First-principles data

r2SCAN+U predicts that Rb7Na4LiCe4F24 (P1, No. 1) has a mass density of 3.88 g/cm³ and an energy relative to competing phases of 61 meV atom⁻¹.
r²SCAN gives NiMo17N36 (R3m) a maximum atomic magnetic moment μ_max of 1.50 μB, a magnetization of 0.00 T and a FM stabilisation energy against the most favourable competing order of -4 meV per magnetic atom.
r²SCAN predicts that the (010) surface of ZrBi (Cmcm) has a work function φ of 4.33 eV.
r2SCAN+rVV10 gives InGaS3 (P61) a mass density of 4.00 g/cm³, an energy relative to competing phases of 6 meV atom⁻¹ and a cohesive energy per atom of 3.78 eV/atom.
r²SCAN predicts that orthorhombic GdCrO3 (121) has an IP of 5.06 eV.
r2SCAN+rVV10 gives Ag16Zn8CrSn7Te8S24 (Cm, No. 8) a shear modulus of 16 GPa and an elastic modulus of 44 GPa.
r²SCAN predicts that Sr3In2UO9 (10-1) (P2_1/c, No. 14) has a specific surface energy of 1.10 J m⁻².
RPBE gives Cu2ZnSnTe2Se2 (100) (C2, No. 5) an E_ads(H) from RPBE of 0.97 eV.
r²SCAN predicts that Y6Bi17CrO36 (P1, No. 1) (remark: the magnetic order is undecided) has a maximum atomic magnetic moment μ_max of 2.39 μB, a magnetization of 0.03 T and a FM stabilisation energy against the most favourable competing order of 0.0 meV per magnetic atom.
r2SCAN+rVV10 gives NaSb(PO4)2 (C2/m, No. 12) a mass density of 3.77 g/cm³, an energy relative to competing phases of 9 meV atom⁻¹ and a cohesive energy per atom of 4.99 eV/atom.
r2SCAN+rVV10 gives SrMgIn3 (I-4m2, No. 119) a bulk elastic modulus of 44 GPa.
r²SCAN predicts that SrPd2Al (Pmmn, No. 59) (face: (0 0 1)) has a surface energy of the most stable (001) termination of 0.45 J m⁻² and a (001) work function for the energetically most favorable termination of 2.79 eV.